Computed values

MACE-MPA-0 (machine-learned potential) run on tetragonal Hf2PdAu3 in P4mm, tetragonal finished: average volume per atom = 18 Å³/atom
HSE12s run on rhombohedral Sc4Ir2Rh(0001) slab in R-3m, rhombohedral, d_slab = 21.9 Å finished: near-Fermi-level density of states (DOS, window half-width ≈ 0.2 eV) = 0.554 states/eV per atom
hybrid DFT (HSE06) run on antiperovskite Rb3AuO, neutral hydrogen in an interstitial position, 40 atoms/cell (remark: doubtful) finished: total magnetization of the cell = 1 μ_B
DFT (r2SCAN) run on W2MoCo3 in Pmm2 finished: average volume per atom = 13 Å³/atom